Simulation summary

titanium diffusion in the Al lattice / r²SCAN (remark: this method missed its lab check) / E_m(Ti_Al–V_Al) 1.68 eV